First-principles data

Calculations on the etch step (*O)SiF3 + H2O(g) + H2O(g) → *OH + H2O(g) + SiF3(OH)(g) (H2O breaking the last Si-O back bond, with a second H2O as the proton's relay; once the site has reacted with 2 HF) on low-cristobalite SiO2(101) carrying 4.9 single silanol (≡Si–OH) sites per nm² (supercell cross-section 1.63 nm²) with HSE06-D3(BJ)//r2SCAN+rVV10 with a CCSD(T) cluster correction (remark: not checked against measurements) yield an E_coads (both molecules before reaction, negative when bound) of -1.31 eV, a net energy change from isolated reactants to isolated products of 0.25 eV, an E(adsorbed products) − E(separated reactants) of -0.85 eV and a product desorption energy (total for both gas molecules) of 1.10 eV.